When an O vacancy (VO) in bixbyite diindium trioxide (space group Ia-3) (charge 0, atom: O with 4 In at 2.12 to 2.25 Å, 2.7 Å from the defect) is calculated with r2SCAN (remark: this charge is never the stable one in HSE06; the vacancy's electrons may be shared out unevenly), the ground-state Bader charge of O is -1.27 e and the defect-induced change in the Bader charge on oxygen is 0.02 e.
We ran r2SCAN on a pair made of O-site C and O-site N (CO–NO) in β-gallium sesquioxide (q = -1, 3-fold coordinated O site, host O–Ga bond lengths 1.84–1.94 Å) and found that its average Bader charge of 2 O atoms 3.7 Å from the defect center is -1.31 e.
When the O–vacancy complex in cubic iridium (space group Fm-3m) (O coordinated by 3 Ir) is calculated with r2SCAN, the partial charge on oxygen from Bader analysis is -0.79 e and the V_Bader(O) is 8.7 Å3.
When an O atom (bonded to 2 Hf at 1.93 to 2.15 Å and 1 Ta at 2.11 Å; 2.0 Å into the monoclinic HfO2(001) from the electrode's outer plane) in a stack of m-phase HfO2(001) contacted on both sides by TaN(001) is calculated with r2SCAN (remark: one small model of the interface; the stack has a lower, rebuilt form), the ground-state Bader charge of O is -1.33 e and the number of electrons gained by the core-ionized atom in bands within ~1 eV of E_F is 0.00.
When a surface O atom (bonded to H and Zr, and to Ru of the adsorbate; 0.4 Å above the adsorbate-free surface's top heavy atom) beside intact adsorbed RuO4 on hydroxylated monoclinic ZrO2(-111), with 4.5 bridging OH per nm² (coverage 0.75 per nm²) is calculated with r²SCAN on r²SCAN+rVV10 geometries (remark: a bond of the surface opens), the ground-state Bader charge of O is -1.24 e and the Bader charge on core-ionised O, counting the hole's positive charge is -0.84 e.
When Ag on Ga's site in InGaZnO4 (space group P2/m) (Ga and Zn ordered in rows, charge -2, atom: O with 1 Ga at 1.81 Å, 2 Zn at 1.90 to 2.05 Å and 1 Ag at 2.29 Å, 2.3 Å from the defect) is calculated with r2SCAN, the ground-state Bader charge of O is -1.27 e and the defect-induced change in the Bader charge on oxygen is 0.03 e.
We ran r2SCAN on a pair made of O-site Cl and O-site N (ClO–NO) in alpha-aluminum(III) oxide (space group R-3c) (q = 0) and found that its Bader charge of one O atom 4.8 Å from the defect center is -1.67 e.
When a pair made of C-site O and H at an interstitial site (O_{C}–H_{i}) in 4H-carborundum (4H polytype, charge +1, on the C site with 4 Si at 1.88 to 1.90 Å, atom: O with 3 Si at 1.76 to 1.97 Å, part of the defect) is calculated with r2SCAN, the ground-state Bader charge of O is -1.67 e.
We ran r2SCAN on a pair made of Si-site Zr and H at an interstitial site (Zr_{Si}–H_{i}) in alpha-quartz silicon(IV) oxide (q = -1) and found that its Bader charge of one O atom 1.9 Å from the defect center is -1.44 e, its Bader charge of one O atom 2.0 Å from the defect center is -1.48 e, its Bader charge of one Si atom 2.2 Å from the defect center is 3.19 e, its Bader charge of one O atom 2.6 Å from the defect center is -1.47 e, its net Bader charge of one oxygen atom located 2.7 Å from the center of the defect, for the lower-valued of 2 kinds of site there is -1.62 e and its Bader charge of one O atom 2.7 Å from the defect center (higher value of the 2 types at that distance) is -1.47 e.
We ran r²SCAN on r²SCAN+rVV10 geometries on an O atom (in C4H13N2OTi; bonded to H and Ti; accepting an H bond from O) of the adsorbed product of the step O-Ti(NMe2)3* + H2O → O-Ti(NMe2)2(OH)* + HNMe2 (earlier: Ti(NMe2)4 binds at O-H and loses NMe2 as HNMe2) on hydroxylated anatase TiO2(001), with 4.7 terminal OH per nm² (coverage 0.78 per nm²) (remark: the real surface's full reconstruction is left out; the product may have lower forms) and found that its ground-state Bader charge of O is -1.22 e, its Bader charge on core-ionised O, counting the hole's positive charge is -0.82 e and its Bader electrons gained by the adsorbate upon core-hole creation (overestimates the charge transfer) is 0.18.
When an O atom (bonded to 1 Al at 1.88 Å and 3 Mo at 2.06 to 2.17 Å; 1.2 Å outside the electrode's outer plane) in a stack of metal-insulator-metal stack (amorphous Al2O3, Mo(110) electrodes, O excess of 6.2 atoms/nm²) is calculated with r2SCAN (remark: one small model of the interface; the stack has a lower, rebuilt form), the ground-state Bader charge of O is -1.35 e.
When an O atom (bonded to 2 Zr at 2.13 to 2.16 Å and 2 Hf at 2.17 to 2.22 Å; 2.9 Å from the defect's centre; 4.3 Å into the orthorhombic Hf0.5Zr0.5O2 from the electrode's outer plane that the polarization points towards) at C on O's site (1.4 Å outside the electrode's outer plane that the polarization points towards) in a stack of orthorhombic Hf0.5Zr0.5O2 between TiN(111) electrodes with 5.6 more O per nm² is calculated with r2SCAN (remark: one small model of the interface; the oxide has a head-to-head domain wall), the ground-state Bader charge of O is -1.38 e and the number of electrons gained by the core-ionized atom in bands within ~1 eV of E_F is 0.00.
We ran r²SCAN on r²SCAN+rVV10 geometries on a surface O atom (bonded to H and Ga, and to Mo of the adsorbate; 0.1 Å below the adsorbate-free surface's top heavy atom; one of 2 alike) beside the adsorbed product of the step O-H* + MoO2Cl2 → O-MoO2Cl* + HCl on GaN(0001) slab with a mixed top termination of 75% Ga–OH and 25% Ga–H2O (θ = 0.95 nm⁻²) (remark: the slab has an unscreened polarization field; the surface is metastable, as it has a lower form; the product may have lower forms) and found that its ground-state Bader charge of O is -1.31 e, its Bader charge on core-ionised O, counting the hole's positive charge is -0.81 e and its initial-state O 1s CLS range over like atoms (max − min) is 0.06 eV.
We ran r²SCAN on r²SCAN+rVV10 geometries on an O atom (in C2H4O; bonded to H and C, and to W of the surface) of reacted acetic acid (split into C2H4O (on W) and O (on W)) on clean W(110) (θ = 0.88 nm⁻²) (remark: other products may be lower) and found that its ground-state Bader charge of O is -1.18 e, its Bader charge on core-ionised O, counting the hole's positive charge is -0.83 e and its Bader electrons gained by the adsorbate upon core-hole creation (overestimates the charge transfer) is 0.69.
When an O atom (bonded to S, and to 2 Cu of the surface) of intact adsorbed SO2 on clean Cu(111) (θ = 1.14 nm⁻²) is calculated with r²SCAN on r²SCAN+rVV10 geometries, the ground-state Bader charge of O is -1.20 e, the Bader charge on core-ionised O, counting the hole's positive charge is -0.78 e and the Bader electrons gained by the adsorbate upon core-hole creation (overestimates the charge transfer) is 0.74.
When a pair made of a Hf vacancy and H at an interstitial site (V_{Hf}–H_{i}) in m-hafnium(IV) oxide (charge -1, atom: O with 1 O at 1.48 Å and 2 Hf at 2.14 to 2.15 Å, 2.1 Å from the defect) is calculated with r2SCAN, the ground-state Bader charge of O is -0.73 e and the defect-induced change in the Bader charge on oxygen is 0.56 e.